Computed values

Q: What does r2SCAN shifted to the HSE06 gap with spin–orbit coupling give for Ag2TeBr6 (R-3)?
A: The index of refraction at 589 nm for light polarized perpendicular to the c-axis is 2.77 and the index of refraction for c-polarized light (589 nm) is 2.65.